We ran r2SCAN+U on the (111) surface of MgMo2O4 (Fd-3m) and found that its adsorption energy E_ads of NH3 on a surface metal or metalloid cation is -1.65 eV.
We ran r2SCAN on InNbO3 (R3m, #160) and found that its ρ is 6.19 g/cm³, its signed distance to the hull of all other phases (positive above) is 179 meV/atom and its atomisation energy per atom is 5.63 eV atom⁻¹.
When LaTe3 (Cmcm, #63) is calculated with optB86b-vdW, the formation energy from the elements is -1.11 eV atom⁻¹.
When ZnScGaO4 (C2/m, #12) is calculated with HSE06, the calculated smallest direct gap is 4.51 eV.
When BiAlTeO6 (P312, #149) is calculated with r2SCAN+rVV10 (remark: no self-trapped carrier was found), the self-trapping energy E_ST of a hole is 0.00 eV.
When spinel ZnIn2O4 (Fd-3m) is calculated with HSEsol, the formation energy from the elements is -1.65 eV atom⁻¹.
We ran r2SCAN+rVV10 on alpha-CuV2O6 (P-1) and found that its calculated smallest direct gap is 1.44 eV.
When BaZnSnS4 (Fdd2, #43) is calculated with r2SCAN, the net magnetization is 0.00 μB/atom.